Calculations on a (103)-oriented surface of stannite SnZnAg2S4 with r2SCAN yield a surface formation energy of 0.48 J/m².

Calculations on the (001) surface of LaVO3 (space group Pnma) with r2SCAN yield a surface formation energy of 1.43 J/m².